* orthorhombic BeZn$_{4}$SeTe$_{4}$ [No. 44], +0.75% biaxial strain in the (001) plane: PET-OMAD-S+D3(BJ) (machine-learned potential) E$_{strain}$ 0.566 meV/atom, mean in-plane normal stress in the tension-positive convention 0.505 GPa
* trigonal HfPtSe$_{3}$Te [No. 156], +1.5% biaxial strain in the (0001) plane, other dimensions held: r2SCAN+D3(BJ) E$_{strain}$ 5.486 meV/atom, mean in-plane normal stress in the tension-positive convention 2.303 GPa
* rhombohedral InAlPAs [No. 160], +3% biaxial strain in the (0001) plane: PBEsol+D3(BJ) E$_{strain}$ 19.39 meV/atom, mean in-plane normal stress in the tension-positive convention 4.258 GPa
* monoclinic AlIn$_{3}$NP$_{3}$ [No. 8], +2.4% shear strain between [100] and [010]: DFT (r2SCAN) E$_{strain}$ 1.235 meV/atom, shear stress τ 0.774 GPa
* monoclinic HfMoSn$_{2}$S$_{8}$ [No. 12], +0.75% biaxial strain in the (010) plane: PET-OMat-S (machine-learned potential) E$_{strain}$ 0.720 meV/atom, mean in-plane normal stress in the tension-positive convention 0.611 GPa
* wurtzite ZnTe [No. 186], +1.2% shear strain between [11-20] and [0001]: DFT (PBEsol) E$_{strain}$ 0.250 meV/atom, shear stress τ 0.232 GPa
* monoclinic Ba$_{2}$BiNbO$_{6}$ [No. 12], +1.6% uniaxial strain along [001]: DFT (r2SCAN) E$_{strain}$ 2.078 meV/atom, σ$_{uniaxial}$ (tensile > 0) 2.658 GPa
* trigonal InGaSSe [No. 156], -0.75% biaxial strain in the (0001) plane: r2SCAN+D3(BJ) E$_{strain}$ 1.003 meV/atom, mean in-plane normal stress in the tension-positive convention -0.802 GPa